Formula	Symmetry	Case	Theory	Remark	Result
WSi2	I4/mmm	interstitial Si	RPBE	not checked against measurements; may not be converged with the cell's size	effective E_f of the defect in stoichiometric material at 300 °C 5.66 eV
Pd vacancy on MnP-structured PdSi(001) with Si termination	-	ideal cut, lowest-energy termination	GGA-PBEsol	not checked against measurements; its lowest form is Si vacancy plus Pd vacancy plus Si adatom; a lower form of the defect may exist; may depend on the cell's size; this ideal face wouldn't be stable in equilibrium	effective formation energy at 300 °C relative to the stoichiometric bulk crystal -1.12 eV